PBE gives Mg5ZnGaAl3O12 (space group Cm, monoclinic) a ΔH_mix relative to Zn6GaAl3O12 (Cm) and Mg6GaAl3O12 (Cm) of -0.467 meV per atom.